Relaxed structures from a DFT study of an O vacancy holding one H in amorphous In-Hf-Zn oxide (In:Hf:Zn = 3:1:2)

They can include metastable forms and reference structures, such as a clean host or a free molecule. Learned potentials proposed many of the starting structures, and made any amorphous part.

A periodic cell (HHf10In30O84Zn20, charge +1), relaxed in r2SCAN:
145
Lattice="12.2085 0 0 0 12.2085 0 0 0 12.2085" pbc="T T T"
O 10.317 1.317 0.135
Zn 5.049 8.24 0.15
O 5.418 11.478 0.197
O 5.433 6.288 0.326
O 7.121 1.775 0.614
Zn 9.001 5.536 0.621
O 0.389 8.332 0.626
O 6.847 8.966 0.617
Zn 7.362 12.022 0.888
Zn 3.755 3.061 1.02
Zn 0.706 3.788 1.14
O 1.247 5.708 1.07
O 2.913 11.051 1.07
O 3.588 1.181 1.179
O 9.521 8.714 1.327
In 2.296 9.151 1.474
O 0.49 1.012 1.596
O 5.422 3.703 1.624
In 11.198 9.915 1.606
O 7.873 4.521 1.893
Hf 10.692 1.176 2.119
Hf 6.046 5.57 2.112
O 4.564 8.994 2.134
Hf 4.639 11.833 2.127
O 10.204 5.974 2.177
O 11.425 3.287 2.285
In 12.168 6.853 2.363
O 2.324 3.417 2.477
O 6.611 11.263 2.527
Zn 1.737 12.047 2.493
Hf 6.941 2.684 2.604
Hf 6.591 9.243 2.63
O 8.986 2.165 2.656
O 0.789 10.346 2.699
O 10.209 11.498 2.685
Zn 2.441 5.421 2.772
O 7.108 7.177 2.759
Zn 9.746 4.201 2.978
O 5.253 1.374 3.16
O 4.253 5.887 3.202
In 9.201 7.541 3.199
O 2.009 7.886 3.175
Zn 3.372 2.057 3.486
O 11.189 8.385 3.481
O 0.694 5.343 3.736
O 3.43 11.465 3.655
In 0.524 3.035 3.922
In 4.006 7.863 3.916
O 8.273 9.342 3.874
O 6.338 4.356 3.953
O 11.173 1.468 4.236
O 1.671 1.091 4.339
In 0.752 9.279 4.504
O 7.332 1.949 4.576
O 5.655 9.042 4.58
In 9.664 10.653 4.617
O 9.361 4.035 4.946
Zn 4.555 4.551 4.888
In 9.301 1.906 5.01
In 5.656 1.232 5.347
O 4.015 2.57 5.304
O 8.534 6.872 5.302
Zn 0.048 0.38 5.354
H 8.896 12.108 5.419
O 11.585 10.729 5.508
In 7.526 5.037 5.558
Zn 7.317 8.487 5.579
In 2.854 11.966 5.599
In 0.836 5.632 5.796
O 0.638 3.397 5.923
O 2.904 5.004 5.926
O 3.917 7.46 5.929
O 0.608 7.76 5.878
O 2.304 9.974 6.021
O 4.901 11.669 6.209
O 9.187 9.284 6.448
O 5.561 5.212 6.51
In 4.45 9.434 6.617
O 11.186 5.54 6.83
In 2.52 3.059 6.865
In 10.021 7.309 6.852
Zn 9.888 4.1 7.023
O 9.741 1.962 7.099
O 0.282 0.484 7.284
O 6.376 8.872 7.349
O 6.267 1.81 7.443
O 2.885 0.999 7.457
Hf 3.748 6.207 7.492
Zn 11.233 10.959 7.498
O 7.987 4.324 7.59
Hf 1.179 8.376 7.716
O 1.649 6.279 7.855
In 5.944 3.849 8.092
In 8.174 9.93 8.119
In 4.912 0.283 8.237
In 8.189 1.029 8.228
O 11.456 8.089 8.163
O 3.314 8.268 8.185
In 11.569 2.111 8.296
O 3.823 3.979 8.391
O 0.607 10.309 8.503
O 9.648 11.438 8.532
O 1.086 3.373 8.556
Zn 0.071 5.208 8.579
O 3.468 10.988 8.638
O 6.866 11.548 8.597
O 9.108 6.713 8.683
Hf 1.675 12.064 8.824
O 10.626 3.885 8.997
O 5.199 6.328 9.066
Zn 6.123 8.002 9.171
In 8.507 5.03 9.714
O 11.821 0.609 9.814
Zn 10.601 7.329 9.79
O 7.619 9.079 9.909
O 1.279 8.183 9.962
In 2.436 3.376 10.148
O 6.6 3.985 10.148
In 3.165 9.279 10.052
O 8.579 1.402 10.173
O 5.17 0.703 10.272
O 2.193 1.216 10.38
O 11.954 5.977 10.496
O 5.131 9.184 10.526
In 6.411 10.881 10.635
O 2.718 5.461 10.694
O 10.346 9.007 10.731
In 0.081 9.735 10.721
O 1.922 10.915 10.707
In 9.901 12.005 10.708
Zn 11.261 4.115 10.893
In 4.883 5.253 10.851
Zn 5.954 2.266 11.217
O 4.188 3.287 11.353
O 8.474 6.695 11.416
O 0.628 3.173 11.536
O 9.43 4.165 11.482
Hf 1.449 6.736 11.468
In 3.534 0.04 11.572
In 0.349 1.009 11.735
O 8.303 11.029 11.709
Zn 8.745 2.411 11.85
Hf 8.576 8.661 11.757
O 3.03 8.06 11.987
O 11.514 11.167 12.025

A periodic cell (HHf10In30O84Zn20, charge +1), relaxed in HSE06:
145
Lattice="12.2085 0 0 0 12.2085 0 0 0 12.2085" pbc="T T T"
O 10.316 1.311 0.148
Zn 5.052 8.233 0.153
O 5.422 11.492 0.175
O 5.424 6.274 0.326
O 7.122 1.782 0.606
Zn 9.006 5.534 0.62
O 0.4 8.324 0.637
O 6.855 8.968 0.615
Zn 7.362 12.023 0.872
Zn 3.77 3.051 1.029
O 1.24 5.707 1.076
O 2.932 11.031 1.07
O 3.593 1.173 1.153
Zn 0.716 3.777 1.154
O 9.535 8.722 1.319
In 2.301 9.139 1.47
O 0.487 0.998 1.582
O 5.426 3.708 1.639
In 11.204 9.918 1.606
O 7.87 4.524 1.888
Hf 10.699 1.183 2.135
Hf 6.052 5.569 2.116
O 4.575 8.97 2.135
Hf 4.649 11.849 2.107
O 10.203 5.975 2.185
O 11.445 3.28 2.317
In 12.17 6.845 2.366
O 2.327 3.404 2.489
O 6.605 11.257 2.509
Zn 1.736 12.031 2.472
Hf 6.948 2.687 2.603
Hf 6.593 9.238 2.628
O 8.995 2.18 2.653
O 0.789 10.334 2.697
O 10.226 11.499 2.692
Zn 2.443 5.41 2.776
O 7.123 7.18 2.752
Zn 9.749 4.203 2.994
O 5.264 1.385 3.147
O 4.258 5.883 3.211
In 9.208 7.553 3.189
O 2.031 7.902 3.175
Zn 3.365 2.025 3.498
O 11.202 8.363 3.475
O 3.429 11.561 3.64
O 0.703 5.352 3.74
In 0.532 3.028 3.945
In 4.014 7.853 3.919
O 8.287 9.346 3.865
O 6.359 4.357 3.962
O 11.154 1.472 4.254
O 1.646 1.097 4.37
In 0.752 9.276 4.498
O 7.344 1.91 4.561
O 5.657 9.04 4.569
In 9.65 10.672 4.614
Zn 4.566 4.55 4.896
In 9.297 1.925 5.027
O 9.346 4.037 4.963
In 5.662 1.243 5.34
O 4.021 2.566 5.305
O 8.525 6.872 5.307
Zn 0.028 0.362 5.359
H 8.891 12.097 5.444
O 11.566 10.71 5.505
In 7.527 5.045 5.57
Zn 7.313 8.501 5.581
In 2.863 11.99 5.598
In 0.84 5.64 5.792
O 0.66 3.419 5.925
O 2.908 5.006 5.935
O 3.941 7.461 5.931
O 0.668 7.765 5.871
O 2.335 10.006 5.975
O 4.904 11.695 6.201
O 5.568 5.205 6.52
O 9.146 9.271 6.462
In 4.431 9.437 6.604
O 11.185 5.559 6.813
In 2.531 3.064 6.871
In 9.99 7.302 6.862
O 9.731 1.949 7.106
Zn 9.881 4.114 7.06
O 0.278 0.47 7.291
O 6.276 1.808 7.447
O 6.346 8.904 7.35
O 2.884 1.001 7.454
Hf 3.75 6.204 7.487
Zn 11.231 10.943 7.508
O 7.977 4.345 7.605
Hf 1.166 8.358 7.727
O 1.647 6.275 7.856
In 5.943 3.838 8.089
O 11.436 8.108 8.13
In 8.156 9.941 8.123
In 4.914 0.282 8.23
In 8.193 1.022 8.235
O 3.297 8.278 8.175
In 11.58 2.089 8.293
O 3.833 3.976 8.39
O 0.618 10.304 8.505
O 9.64 11.425 8.539
O 1.113 3.338 8.557
Zn 0.087 5.177 8.561
O 3.471 10.994 8.631
O 6.864 11.557 8.613
O 9.127 6.689 8.696
Hf 1.683 12.058 8.827
O 10.679 3.857 8.967
O 5.173 6.345 9.078
Zn 6.089 8.029 9.159
In 8.444 5.077 9.748
O 11.812 0.605 9.82
Zn 10.625 7.329 9.777
O 7.613 9.079 9.903
O 1.266 8.184 9.97
In 3.159 9.273 10.041
O 6.577 4.007 10.139
O 8.596 1.394 10.166
In 2.432 3.365 10.158
O 5.144 0.707 10.258
O 2.176 1.205 10.397
O 11.963 5.973 10.485
O 5.117 9.197 10.528
In 6.406 10.874 10.632
O 2.703 5.447 10.706
O 10.361 8.991 10.734
In 0.084 9.741 10.722
O 1.936 10.901 10.702
In 9.901 12.004 10.707
In 4.858 5.26 10.848
Zn 11.253 4.122 10.869
Zn 5.928 2.262 11.219
O 4.179 3.298 11.354
O 9.416 4.176 11.449
O 8.46 6.704 11.424
O 0.614 3.173 11.544
Hf 1.442 6.735 11.474
In 3.528 0.029 11.565
In 0.328 1.023 11.731
O 8.301 11.028 11.689
Zn 8.755 2.41 11.838
Hf 8.581 8.671 11.751
O 3.023 8.059 11.977
O 11.509 11.157 12.016

A periodic cell (Hf10In30O85Zn20), relaxed in r2SCAN:
145
Lattice="12.2085 0 0 0 12.2085 0 0 0 12.2085" pbc="T T T"
Zn 5.07 8.17 0.039
O 5.613 6.263 0.114
O 11.63 11.144 0.101
O 5.408 11.388 0.139
O 10.311 1.22 0.172
O 7.163 1.79 0.503
Zn 9.056 5.511 0.615
O 6.795 8.916 0.585
O 0.42 8.302 0.694
Zn 7.408 12.097 0.888
Zn 3.791 3.052 1.027
O 3.833 1.164 1.136
O 1.26 5.611 1.123
O 2.826 11.112 1.067
Zn 0.734 3.673 1.212
O 5.503 3.748 1.458
O 9.447 8.911 1.483
In 2.324 9.177 1.527
O 0.494 1.099 1.701
O 7.964 4.551 1.944
In 11.187 9.966 1.885
Hf 6.035 5.647 2.016
Hf 4.725 11.713 2.058
Hf 10.635 1.149 2.181
O 10.274 6.039 2.202
O 4.545 9.358 2.243
O 11.379 3.265 2.326
In 0.047 6.836 2.436
O 2.428 3.315 2.534
O 6.723 11.209 2.461
Hf 6.936 2.769 2.574
O 7.189 7.179 2.649
Hf 6.631 9.214 2.649
Zn 1.698 12.09 2.568
O 8.852 1.975 2.701
Zn 2.526 5.317 2.819
O 4.217 6.171 2.814
O 0.832 10.374 2.83
O 10.142 11.526 2.89
Zn 9.817 4.287 2.991
O 5.576 1.273 3.122
O 1.981 7.927 3.229
In 9.235 7.536 3.284
Zn 3.551 1.864 3.461
O 11.241 8.359 3.532
O 3.456 11.964 3.577
O 6.127 4.526 3.816
O 0.773 5.292 3.76
In 0.524 2.935 3.966
In 3.967 7.92 3.959
O 8.247 9.291 3.979
O 11.101 1.469 4.277
O 1.522 1.067 4.532
O 5.704 8.921 4.53
In 0.751 9.291 4.635
O 7.233 2.564 4.766
In 9.448 10.707 4.825
O 9.47 4.032 4.878
In 9.188 1.875 4.983
Zn 4.589 4.239 4.978
In 6.048 0.965 5.286
O 4.093 2.291 5.325
O 8.454 6.733 5.322
Zn 12.141 0.366 5.461
In 7.505 4.804 5.454
O 11.445 10.713 5.547
Zn 7.23 8.323 5.626
In 2.952 12.081 5.597
O 8.239 0.041 5.696
O 2.525 10.035 5.675
In 0.84 5.58 5.819
O 0.631 3.411 5.949
O 2.952 4.884 5.864
O 3.979 7.385 5.955
O 0.625 7.738 5.995
O 4.965 11.6 6.182
O 5.584 5.047 6.517
O 9.141 9.113 6.513
In 4.324 9.403 6.752
In 2.482 2.946 6.872
Zn 10.024 3.948 6.852
O 11.168 5.491 6.862
O 9.911 1.935 7.04
In 9.844 7.128 6.996
O 0.263 0.402 7.39
O 6.33 1.656 7.43
O 6.304 8.794 7.377
O 2.886 0.919 7.536
O 8.053 4.093 7.471
Hf 3.751 6.095 7.462
Zn 11.269 10.821 7.529
O 1.632 6.047 7.877
Hf 0.987 8.116 7.937
In 8.303 0.814 7.986
In 5.953 3.647 8.02
In 8.123 9.827 8.137
In 4.947 0.201 8.204
O 3.157 8.124 8.186
O 0.74 10.133 8.276
O 3.809 3.86 8.371
O 11.292 7.831 8.399
In 11.472 1.948 8.492
O 3.518 10.833 8.544
O 9.662 11.287 8.457
O 1.028 3.214 8.597
Zn 0.028 5.072 8.64
O 6.879 11.453 8.654
O 8.887 6.55 8.793
Hf 1.665 11.914 8.813
O 5.161 6.261 9.022
O 10.637 3.828 9.072
Zn 6.196 7.858 9.178
In 8.6 4.627 9.497
O 11.861 0.361 9.901
O 8.952 1.351 9.909
Zn 10.346 7.238 10.034
O 7.637 8.979 9.966
In 3.145 9.163 10.024
In 2.404 3.27 10.146
O 6.599 3.827 10.054
O 1.223 8.102 10.103
O 5.131 0.649 10.239
O 2.145 1.108 10.415
O 5.117 9.084 10.447
O 11.971 5.891 10.599
In 6.386 10.786 10.62
In 9.963 11.763 10.639
O 2.727 5.379 10.7
O 10.319 9.361 10.708
O 1.916 10.773 10.656
In 4.902 5.134 10.766
Zn 11.239 4.09 11.013
In 0.133 9.61 11.1
Zn 5.902 2.196 11.216
O 4.156 3.217 11.329
O 9.351 4.104 11.465
Hf 1.473 6.608 11.541
In 3.531 0.015 11.568
O 0.605 3.086 11.589
O 9.081 6.921 11.573
Zn 8.794 2.247 11.665
O 8.271 11.07 11.7
In 0.319 0.923 11.825
Hf 8.622 8.82 11.876
O 3.064 8.013 12.068

A periodic cell (HHf10In30O84Zn20, net moment 1 μB), relaxed in r2SCAN:
145
Lattice="12.2085 0 0 0 12.2085 0 0 0 12.2085" pbc="T T T"
O 10.35 1.192 0.067
Zn 5.118 8.256 0.166
O 5.427 11.469 0.213
O 5.577 6.324 0.26
O 12.149 11.221 0.344
O 7.132 1.837 0.511
Zn 9.053 5.605 0.558
O 6.891 9.04 0.622
O 0.417 8.306 0.73
Zn 7.35 12.128 0.929
O 3.703 1.197 1.046
Zn 3.802 3.077 1.056
O 1.291 5.639 1.136
O 2.948 11.023 1.069
Zn 0.811 3.661 1.188
O 5.472 3.795 1.549
O 9.507 8.989 1.517
In 2.373 9.104 1.56
O 0.582 1.277 1.698
O 7.949 4.584 1.844
In 11.306 9.95 1.868
Hf 10.707 1.201 2.09
Hf 6.099 5.652 2.118
Hf 4.681 11.903 2.082
O 11.369 3.345 2.238
O 10.225 6.079 2.206
O 4.591 9.092 2.203
Zn 1.655 12.014 2.233
In 12.202 6.838 2.401
O 6.642 11.3 2.547
O 8.926 2.025 2.593
Hf 6.956 2.767 2.57
O 2.39 3.413 2.552
O 7.208 7.239 2.695
Hf 6.651 9.282 2.686
Zn 2.49 5.441 2.843
O 10.272 11.57 2.757
Zn 9.754 4.279 2.901
O 0.948 10.329 2.862
O 5.421 1.422 3.078
O 4.303 5.968 3.196
O 2.042 7.816 3.242
In 9.251 7.592 3.317
O 3.243 12.146 3.513
Zn 3.356 1.996 3.572
O 11.277 8.374 3.561
O 0.713 5.356 3.779
In 0.475 3.103 3.935
O 6.369 4.461 3.884
In 4.018 7.914 4.03
O 8.294 9.364 4.004
O 11.227 1.497 4.188
O 5.728 8.981 4.57
O 7.342 2.296 4.665
In 0.795 9.284 4.657
In 9.588 10.807 4.716
O 9.473 3.952 4.802
In 9.272 1.737 4.936
Zn 4.584 4.575 4.903
O 1.673 1.486 4.973
In 5.763 1.271 5.343
O 4.122 2.616 5.291
O 8.459 6.755 5.377
Zn 0.017 0.457 5.458
O 11.587 10.768 5.522
In 7.602 4.793 5.578
O 2.626 9.99 5.595
In 2.916 12.027 5.578
Zn 7.267 8.401 5.664
In 0.829 5.741 5.832
O 0.361 3.601 5.944
O 2.841 4.951 5.911
O 3.962 7.404 6.025
O 0.6 7.838 6.091
O 4.955 11.716 6.102
H 8.08 0.276 6.255
Zn 10.582 3.873 6.431
O 5.579 5.171 6.521
O 9.141 9.154 6.564
In 2.385 2.942 6.74
In 4.32 9.392 6.818
O 10.029 2.002 6.941
O 11.152 5.628 6.9
In 9.761 7.168 7.1
O 0.293 0.416 7.392
O 6.313 8.864 7.424
O 2.911 0.926 7.517
O 6.125 1.773 7.466
O 7.928 3.845 7.473
Hf 3.688 6.119 7.546
Zn 11.263 10.899 7.505
In 8.204 1.087 7.962
O 1.563 6.098 7.961
In 5.839 3.768 8.062
Hf 0.888 8.139 8.062
In 8.122 9.984 8.134
In 4.934 0.203 8.199
O 3.093 8.121 8.246
O 3.728 3.951 8.339
O 0.724 10.167 8.294
O 9.656 11.455 8.403
In 11.496 1.944 8.483
O 1.067 3.187 8.519
O 3.556 10.794 8.467
Zn 0.038 5.031 8.635
O 11.18 7.91 8.551
O 6.875 11.562 8.702
O 8.844 6.373 8.834
Hf 1.713 11.936 8.781
O 10.728 3.796 9.115
O 5.157 6.319 9.084
Zn 6.278 7.885 9.215
In 8.65 4.373 9.389
O 11.86 0.368 9.905
O 8.876 1.593 9.862
Zn 10.322 7.004 10.048
O 7.719 9.044 9.96
In 2.448 3.313 10.086
O 6.566 3.857 10.091
In 3.193 9.123 10.067
O 1.176 8.173 10.184
O 5.112 0.649 10.253
O 2.165 1.135 10.36
O 5.167 9.113 10.522
In 9.87 11.938 10.531
O 11.981 5.877 10.621
O 2.038 10.802 10.609
In 6.374 10.847 10.649
O 2.739 5.431 10.687
In 4.924 5.215 10.859
O 10.355 9.83 10.884
Zn 11.259 4.076 11.05
In 0.184 9.756 11.122
Zn 5.88 2.234 11.183
O 4.157 3.283 11.347
O 9.371 4.151 11.466
In 3.532 12.2 11.534
O 0.665 3.122 11.551
Hf 1.468 6.625 11.551
O 9.22 7.098 11.62
O 8.223 11.229 11.684
In 0.387 0.983 11.778
Zn 8.779 2.321 11.758
Hf 8.709 8.994 11.891
O 3.072 8.004 12.057

A periodic cell (HHf10In30O84Zn20, net moment 1 μB), relaxed in HSE06:
145
Lattice="12.2085 0 0 0 12.2085 0 0 0 12.2085" pbc="T T T"
O 10.36 1.179 0.066
Zn 5.129 8.239 0.188
O 5.422 11.499 0.201
O 5.573 6.3 0.277
O 12.206 11.211 0.345
O 7.124 1.824 0.503
Zn 9.055 5.608 0.547
O 6.915 9.05 0.636
O 0.431 8.295 0.739
Zn 7.327 12.101 0.916
O 3.624 1.185 1.007
Zn 3.825 3.053 1.05
O 1.284 5.647 1.145
O 2.982 10.978 1.078
Zn 0.832 3.651 1.192
O 9.543 8.998 1.506
O 5.463 3.802 1.574
In 2.386 9.072 1.569
O 0.58 1.266 1.679
O 7.927 4.597 1.822
In 11.325 9.961 1.864
Hf 10.727 1.23 2.092
Hf 6.111 5.638 2.136
Hf 4.658 11.95 2.069
O 10.216 6.07 2.223
O 4.609 8.959 2.183
Zn 1.655 11.987 2.193
O 11.413 3.359 2.27
In 12.19 6.828 2.405
O 8.98 2.13 2.527
Hf 6.969 2.749 2.536
O 6.589 11.297 2.546
O 2.384 3.417 2.559
O 7.216 7.238 2.71
Hf 6.637 9.274 2.692
O 10.286 11.589 2.737
Zn 2.484 5.445 2.848
Zn 9.739 4.253 2.899
O 0.952 10.311 2.865
O 5.358 1.464 3.032
O 4.316 5.918 3.251
In 9.258 7.614 3.296
O 2.071 7.814 3.254
O 3.229 12.151 3.508
Zn 3.343 2.006 3.581
O 11.288 8.365 3.552
O 0.717 5.375 3.798
O 6.423 4.414 3.913
In 0.484 3.12 3.957
In 4.04 7.871 4.04
O 8.307 9.381 3.989
O 11.216 1.51 4.198
O 7.368 2.07 4.519
O 5.723 8.972 4.565
In 0.797 9.286 4.659
In 9.591 10.839 4.672
O 9.43 3.952 4.822
Zn 4.594 4.572 4.912
O 1.671 1.498 4.981
In 9.292 1.772 4.972
In 5.749 1.29 5.338
O 4.123 2.626 5.3
O 8.471 6.783 5.386
Zn 0.011 0.459 5.459
O 11.568 10.767 5.514
In 7.601 4.876 5.596
O 2.594 10.029 5.633
In 2.921 12.045 5.571
Zn 7.273 8.44 5.674
In 0.835 5.755 5.842
O 2.832 4.948 5.937
O 0.361 3.616 5.952
O 3.934 7.418 6.039
O 0.616 7.85 6.094
O 4.947 11.749 6.087
H 8.133 0.274 6.275
Zn 10.577 3.898 6.432
O 5.567 5.19 6.532
O 9.094 9.133 6.596
In 2.389 2.95 6.752
In 4.276 9.39 6.836
O 11.16 5.65 6.896
O 10.037 2.018 6.959
In 9.762 7.175 7.116
O 0.298 0.41 7.392
O 7.912 3.888 7.45
O 6.27 8.89 7.433
O 2.912 0.933 7.511
O 6.14 1.776 7.452
Zn 11.259 10.904 7.506
Hf 3.684 6.116 7.555
In 8.212 1.049 7.971
In 5.84 3.766 8.048
O 1.562 6.112 7.967
Hf 0.883 8.144 8.069
In 8.105 9.983 8.15
In 4.937 0.206 8.179
O 3.739 3.949 8.346
O 3.086 8.127 8.268
O 0.714 10.17 8.314
O 9.645 11.441 8.415
In 11.524 1.948 8.469
O 1.082 3.19 8.526
O 11.178 7.922 8.549
O 3.56 10.803 8.456
Zn 0.041 5.031 8.632
O 6.861 11.556 8.705
O 8.879 6.339 8.833
Hf 1.727 11.928 8.775
O 10.729 3.776 9.105
O 5.135 6.327 9.107
Zn 6.233 7.917 9.216
In 8.654 4.351 9.374
O 11.841 0.39 9.902
O 8.837 1.58 9.866
Zn 10.329 6.987 10.049
O 7.708 9.047 9.965
In 2.455 3.304 10.095
O 6.569 3.858 10.063
In 3.189 9.107 10.087
O 5.09 0.637 10.23
O 1.164 8.175 10.193
O 2.156 1.125 10.355
O 5.154 9.129 10.548
In 9.864 11.949 10.526
O 11.987 5.867 10.612
O 2.058 10.794 10.602
In 6.364 10.851 10.647
O 2.734 5.41 10.711
In 4.924 5.211 10.864
O 10.37 9.863 10.904
Zn 11.263 4.067 11.033
Zn 5.886 2.222 11.14
In 0.192 9.755 11.127
O 4.173 3.283 11.335
O 9.372 4.148 11.451
In 3.525 12.182 11.518
O 0.669 3.115 11.555
Hf 1.465 6.622 11.557
O 9.228 7.116 11.623
O 8.213 11.23 11.664
In 0.38 0.983 11.768
Zn 8.788 2.318 11.769
Hf 8.719 9.009 11.888
O 3.061 7.993 12.045

A periodic cell (HHf10In30O84Zn20, charge -1), relaxed in r2SCAN:
145
Lattice="12.2085 0 0 0 12.2085 0 0 0 12.2085" pbc="T T T"
O 10.354 1.164 0.126
Zn 5.118 8.232 0.114
O 5.549 6.303 0.223
O 5.432 11.421 0.178
O 12.194 11.23 0.34
O 7.158 1.793 0.517
Zn 9.06 5.635 0.543
O 6.898 9.011 0.597
O 0.419 8.318 0.684
O 3.83 1.234 0.894
Zn 7.336 12.074 0.917
Zn 3.859 3.124 1.011
O 1.167 5.615 1.105
O 2.973 11.011 1.076
Zn 0.818 3.547 1.316
O 5.582 3.788 1.435
O 9.56 8.948 1.466
In 2.417 9.048 1.531
O 0.592 1.271 1.687
O 8.004 4.575 1.812
In 11.352 9.902 1.825
Hf 4.677 12.025 2.033
Hf 10.74 1.134 2.141
Hf 6.059 5.638 2.098
O 4.565 8.877 2.149
O 10.248 6.081 2.18
Zn 1.637 11.973 2.198
O 11.314 3.28 2.321
O 2.526 3.518 2.362
In 0.002 6.83 2.428
Hf 7.001 2.765 2.549
O 6.576 11.245 2.518
O 8.932 1.932 2.646
O 7.218 7.199 2.626
Hf 6.576 9.231 2.657
Zn 2.436 5.455 2.83
O 1.008 10.244 2.833
O 10.31 11.483 2.776
Zn 9.713 4.3 2.866
O 5.525 1.435 3.02
O 2.002 7.614 3.098
O 4.303 5.922 3.25
In 9.235 7.574 3.258
O 3.214 0.144 3.432
O 11.259 8.388 3.572
Zn 3.073 2.147 3.661
O 6.391 4.434 3.803
O 0.629 5.297 3.869
O 8.268 9.331 3.906
In 3.929 7.892 4.085
In 0.042 3.225 4.237
O 11.21 1.316 4.279
O 5.724 8.916 4.539
O 7.344 2.325 4.745
In 0.78 9.3 4.676
In 9.655 10.62 4.668
O 9.544 3.95 4.794
In 9.286 1.765 4.946
O 1.584 2.001 4.928
Zn 4.538 4.635 4.891
In 5.661 1.305 5.215
O 2.941 9.527 5.171
O 4.14 2.71 5.258
O 8.442 6.741 5.324
H 8.695 12.063 5.311
Zn 0.368 0.353 5.373
In 2.809 11.674 5.417
In 7.582 4.772 5.493
O 11.533 10.709 5.545
Zn 7.238 8.352 5.605
In 0.701 5.7 5.933
O 2.725 4.929 5.983
O 4.88 11.761 6.005
O 4.135 7.218 6.066
O 0.611 7.83 6.083
O 12.173 3.597 6.275
O 5.649 5.062 6.467
O 9.081 9.176 6.461
Zn 10.187 3.996 6.732
In 2.404 2.926 6.756
In 4.361 9.27 6.798
O 9.806 1.852 7.015
O 11.04 5.739 6.993
In 9.668 7.234 7.089
O 0.304 0.474 7.361
O 6.273 1.734 7.392
O 8.107 4 7.438
O 6.355 8.827 7.406
Zn 11.282 11.001 7.497
Hf 3.621 6.08 7.594
O 2.975 1.095 7.737
In 5.899 3.724 8.005
O 1.494 6.132 8.007
In 4.92 0.216 8.094
In 8.193 1.057 8.121
Hf 0.802 8.167 8.061
In 8.143 9.959 8.1
O 3.045 8.116 8.181
O 0.754 10.197 8.216
In 11.536 2.018 8.333
O 3.795 3.98 8.358
O 3.573 10.77 8.353
O 9.621 11.466 8.377
O 11.078 8.063 8.534
O 1.094 3.24 8.579
O 6.881 11.555 8.569
Zn 0.02 5.019 8.672
Hf 1.756 11.978 8.723
O 8.737 6.498 8.854
O 10.66 3.787 9.079
O 5.146 6.347 9.073
Zn 6.341 7.85 9.199
In 8.617 4.499 9.45
O 11.827 0.431 9.863
O 7.725 9.081 9.936
O 8.785 1.523 10.015
O 6.603 3.851 10.024
Zn 10.309 7.083 10.022
In 3.195 9.087 10.007
In 2.473 3.271 10.111
O 5.165 0.597 10.188
O 1.145 8.163 10.153
O 2.148 1.114 10.412
O 5.17 9.113 10.474
O 2.073 10.786 10.54
O 11.926 5.894 10.579
In 6.373 10.862 10.584
In 9.896 11.944 10.556
O 2.714 5.403 10.697
In 4.917 5.203 10.807
O 10.379 9.848 10.888
Zn 11.271 4.066 11.045
In 0.217 9.769 11.112
Zn 5.909 2.186 11.188
O 4.224 3.268 11.28
O 9.386 4.161 11.467
Hf 1.427 6.603 11.546
In 3.556 12.144 11.484
O 0.646 3.138 11.605
O 9.178 7.1 11.574
O 8.216 11.203 11.661
In 0.373 1.004 11.752
Zn 8.812 2.332 11.824
Hf 8.704 9.009 11.883
O 3.05 7.982 11.98
